r2SCAN run on monoclinic ZnBaB2O5 [C2] finished: formation enthalpy = -2.6 eV per atom